Within HSE06 on r2SCAN geometries, a Ga atom (bonded to 4 O; 3.62 Å from the defect) at an O vacancy (charge +2; the missing O was bonded to 2 In and 2 Zn; nearest metals Zn at 1.9 Å, Zn at 2.3 Å, In at 2.3 Å, In at 3.0 Å and Zn at 3.3 Å) in reduced-density amorphous InGaZnO₄ (ρ = 4.75 g cm⁻³) (remark: such values missed their lab check; a learned potential made the glass; the structure isn't a minimum in HSE06; includes a lasting rearrangement of the glass) is found to have a quadrupole coupling C_Q of ⁷¹Ga of 28.0 MHz.